Calculated properties

| Formula | Space group | System | Method | Remark | Result |
|---|---|---|---|---|---|
| otherwise H-passivated Ge(001)-2×1 surface | - | reaction B(C2H5)2* → BH(C2H5)* + C2H4(g) (β-hydride elimination; the group's β H atom goes to the B atom that bore the alkyl) at the two atoms of one dimer (Ge-B(C2H5)2 and Ge-H), 2.56 nm² slab cell | r²SCAN+rVV10 | - | product-state bond length of the newly formed H–B bond 1.20 Å |
| reaction cyclo[C(CH2)CHCCHCH]* → cyclo[C(CH2)CCCHCH]* + H* on Al-terminated D023-ZrAl3(110) | - | - | harmonic transition-state theory on rev-vdW-DF2 | this method missed its lab check on barriers | log10 of the forward rate coefficient in s⁻¹ at 200 °C 5.6; log10 of the forward rate coefficient in s⁻¹ at 300 °C 6.9; log10 of the forward rate coefficient in s⁻¹ at 400 °C 7.8; log10 of the reverse reaction rate per site in s⁻¹ at unit coverages and 300 °C 4.9 |
| wurtzite AlN | P63mc | Ca on Al's site next to Zr on Al's site, charge +1, spin 1/2, about C1 symmetry, nucleus: Al with 4 N at 1.85 to 1.90 Å, 1.9 Å from the atom with the most spin, the higher in isotropic coupling's size of 2 such | HSE | the isotropic part lacks core polarization | ²⁷Al Fermi contact coupling A_iso -28.5 MHz; ²⁷Al dipolar hyperfine coupling b (A_∥ = a_iso + 2b) 0.83 MHz |
| Si-I | - | F–C defect pair (F_i–C_Si), spin-polarized, total moment 1 μB at charge state 0 and 0 μB at charge state -1, not the lowest-energy structure but a metastable one at charge state -1 | DD-r²SCAN | one charge is never the lowest (negative U); one charge would lose its carrier to a band | (0/-1) charge transition level above the VBM 1.21 eV; (0/-1) charge transition level below the CBM -0.06 eV |
| c-BN | - | Ni substituting for B (Ni_B), M_tot = 2 μ_B at q = -1, M_tot = 1 μ_B at q = -2 | HSE | such values missed their lab check | full width at half maximum of the emission band at 0 K for hole capture at charge -2 0.52 eV |
| ferroelectric orthorhombic HfO2 | - | Fe substituting for Hf (Fe_Hf) | HSE | less sure for a partly filled d or f shell; a charge may not be stable; the host's gap may be too narrow; this method missed its lab check | (-2/-4) charge transition level above the VBM 5.99 eV; (-2/-4) charge transition level below the CBM 0.10 eV |
| β-Si3N4(0001) with mixed NH2 (6.0 per nm²) and NH (6.0 per nm²) termination | - | reaction N-SiH(NMe2)2* + NH2 → N-SiH(NH2)(NMe2)* + NMe2 (ligand's substitution by a radical; following N-H* + SiH(NMe2)3 → N-SiH(NMe2)2* + HNMe2; the grafted Si is bonded to one NH of the surface), 1.50 nm² slab cell | rev-vdW-DF2//r²SCAN+rVV10 | not checked against measurements; an electron probably moves on adsorption; the surface has already gained unpaired spins | E_ads of the unreacted molecule (negative = bound) -0.71 eV |
| undercoordinated In with one dangling bond, two bonds to P and one to O near the interface of Al2O3-capped, In-terminated InP(001) | - | 0.5 Å into the InP from interface 1, the upper cation-terminated (001) face of InP against Al2O3, total charge -1, reaction: In-H + H in a bond of the channel → bare In + H2 | HSE06 + transition-state theory with a kT/h prefactor | one path at one site in one model; the bonds that change differ from those named; not checked against measurements | log10(k_f/s⁻¹) with zero-point energy correction at 125 °C 2.3; log10(k_f/s⁻¹) with zero-point energy correction at 400 °C 6.9; zero-point-corrected log10 of the reverse reaction rate in s⁻¹ at 125 °C -3.6; zero-point-corrected log10 of the reverse reaction rate in s⁻¹ at 400 °C 3.4 |
| alpha-quartz O2Si | P3221 | vacancy–Sn defect pair (V_O–Sn_Si), most stable geometry for each charge state | HSE | not checked against measurements | algebraically smallest eigenvalue of P_ij, the elastic dipole tensor, in the 0 charge state (positive if the crystal expands) -5.0 eV; second-largest principal component of the elastic dipole tensor for charge state 0 (positive if the defect expands the lattice) 3.0 eV; P_1 in the 0 charge state (elastic dipole principal values ordered P_1 ≥ P_2 ≥ P_3, positive for dilatation of the crystal) 4.0 eV |
| tetragonal (P42/nmc) HfO2 with Ca on 3.12% of the cation sites, compensating vacancies on 1.56% of the O sites and uncompensated vacancies on 3.12% of the O sites | - | stress-free, one quasi-random Hf31CaO61 cell | LDA | the same calculation in r2SCAN+rVV10 missed its lab check; the tetragonal cell is distorted, and is tetragonal only on average | orientationally averaged static dielectric constant, clamped cell 33.2; lowest eigenvalue of the clamped static dielectric tensor 20.8; intermediate principal value of the clamped static dielectric tensor 35.5; largest principal static dielectric constant at fixed strain 43.4 |
| bare (111) face of Cu2O | - | C atom (in C8H21N2Si; bonded to 2 H, N and C; one of 4 alike) of reacted SiH2(NEt2)2 (split into C8H21N2Si (on Cu and O) and H (on Cu)), 0.81 nm⁻² coverage | r²SCAN ΔSCF on r²SCAN+rVV10 geometries | its lab check passed, but had no case like this; another termination may be more stable; the surface is metastable, as it has a lower form; includes a rearrangement of the slab; other products may be lower | C 1s core-level binding energy (CLBE, from the surface's pre-adsorption vacuum level, aligned to one measured peak) 291.66 eV |
| bare rutile TiO2(110) | - | ordered monolayer of the thiol C6H5F9S (R-SH → RS* + H*, R = 1H,1H,2H,2H-perfluorohexyl, H* on a surface anion), 2.61 molecules per nm², 1 per cell | rev-vdW-DF2 | this kind of calculation missed its lab check; sensitive to the slab's thickness; such tilts were far too large | chain tilt θ_t away from the perpendicular to the surface 52 degrees |